DFT results

compound	symmetry	method	remark	energy of mixing from GeO2 and TiO2 in the P3221 structure [meV/atom]
TiGe2O6	C2	SCAN	doubtful: it includes the strain energy of another functional's geometry	-2.197